Calculated properties

Compound	Space group	Functional	Result
Cu$_{5}$Sb	No. 65	DFT-r2SCAN	volume 13 Å³/atom
Ir$_{4}$MgBa$_{2}$Si$_{4}$	No. 63	DFT-r2SCAN	resistivity times mean free path along worst axis 110 ×10⁻¹⁶ Ω m²